First-principles data

Ti4O5 (I4/m), (100)-plane biaxial strain: +1% by r²SCAN → volume 10.1 Å³ per atom